Calculated properties

formula & space group & system & functional & IP [eV] \\
\hline
Cd$_4$HgS$_3$Se$_2$ (010) & R3m, rhombohedral & 4.2 Å thick film & HSE06 & 6.36 \\